Calculated properties

Task: estimate the r2SCAN ΔSCF on r2SCAN+rVV10 geometries result for a surface O atom (bonded to H and Si, and to B of the adsorbate; 3.2 Å below the adsorbate-free surface's top heavy atom) beside intact adsorbed BF3 on low-cristobalite SiO2 (101) facet carrying trimethylsilyloxy groups at 2.4/nm² and OH at 2.4/nm² (surface concentration Γ = 0.61 nm⁻²) (remark: its lab check passed, but had no case like this; one of several forms of this termination).
Answer: BE(O 1s) relative to E_vac of the surface prior to adsorption (single-line experimental calibration) 539.63 eV, binding energy offset of the oxygen 1s photoemission peak from the substrate's own peak 2.36 eV, initial-state contribution to the O 1s core-level shift relative to the substrate peak 1.96 eV and final-state contribution to the O 1s core-level shift relative to the substrate peak 0.40 eV

Task: estimate the HSE06 ΔSCF on r2SCAN+rVV10 geometries result for a surface O atom (bonded to 2 Al, and to Ti of the adsorbate; 1.7 Å below the adsorbate-free surface's top heavy atom) beside intact adsorbed TiI4 on a-Al2O3 with OH coverage of 7.2 nm⁻² (surface concentration Γ = 0.90 nm⁻²) (remark: its lab check passed, but had no case like this; one small patch, and a learned potential made the glass; the surface is metastable, as it has a lower form; partly dissociated, with a bond stretched by over 18%; a bond of the surface opens).
Answer: BE(O 1s) relative to E_vac of the surface prior to adsorption (single-line experimental calibration) 535.46 eV and binding energy offset of the oxygen 1s photoemission peak from the substrate's own peak -0.53 eV

Q: What does r2SCAN ΔSCF on r2SCAN+rVV10 geometries give for a surface O atom (bonded to 2 Hf, and to Hf of the adsorbate; 0.7 Å below the adsorbate-free surface's top heavy atom) beside the adsorbed product of the step O-Hf(NEtMe)3* + H2O → O-Hf(NEtMe)2(OH)* + HNEtMe (earlier: Hf(NEtMe)4 binds at O-H and loses NEtMe as HNEtMe) on hydroxylated monoclinic HfO2(001), with 7.6 bridging OH per nm² (coverage 0.95 per nm²) (remark: its lab check passed, but had no case like this; the product may have lower forms)?
A: The BE(O 1s) relative to E_vac of the surface prior to adsorption (single-line experimental calibration) is 534.79 eV, the binding energy offset of the oxygen 1s photoemission peak from the substrate's own peak is -0.51 eV, the initial-state contribution to the O 1s core-level shift relative to the substrate peak is -0.55 eV and the final-state contribution to the O 1s core-level shift relative to the substrate peak is 0.04 eV.